DFT results

Calculations on AlGa4Ca (space group P6/mmm, hexagonal) with r²SCAN yield a closest Ga–Ga contact distance of 2.59 Å, a minimum Ga–Al interatomic distance of 2.94 Å and a minimum Ca–Ga interatomic distance of 3.21 Å.